monoclinic RbTlBr₄ [P2₁/c] by PET-OMat-S (machine-learned potential) => formation energy -1.0 eV per atom
alpha-BiNbO₄ by RPBE (remark: doubtful: it includes the strain energy of another functional's geometry) => formation energy -2.0 eV per atom
tetragonal Ba₂ZrSnO₆ [P4/mmm] by DFT (r2SCAN) (remark: doubtful: it includes the strain energy of another functional's geometry) => formation energy -3.1 eV per atom
orthorhombic La₄Ni₃Sn₈ [Pmm2] by DFT (PBE) => formation energy -0.7 eV per atom
K2Ti7Mn2O19 [C2/m] by PBE+U => formation energy -2.9 eV per atom
tetragonal Sr₂NbSnO₆ [P4/mmm] by DFT (r2SCAN) (remark: doubtful: it includes the strain energy of another functional's geometry) => formation energy -2.7 eV per atom
tetragonal Sb₂Te [P4/nmm] by PBE+D3 => formation energy 0.2 eV per atom
MnSi [F-43m] by DFT (PBEsol) => formation energy 0.8 eV per atom [expt.: MnSi (P213): formation enthalpy -14.48 kcal/mol (298 K)]
NbGeO4 [Cmmm] by MACE-MPA-0 (machine-learned potential) => formation energy -2.2 eV per atom
cubic ordered BaHf₀.₅Zr₀.₅O₃ [Fm-3m] by DFT (PBE) (remark: doubtful: it includes the strain energy of another functional's geometry) => formation energy -3.3 eV per atom
Sr4AlTaO8 [C2/m] by vdW-DF-cx (remark: doubtful: it includes the strain energy of another functional's geometry) => formation energy -3.3 eV per atom
CrI₃, 2D form by DFT (PBEsol) => formation energy -0.6 eV per atom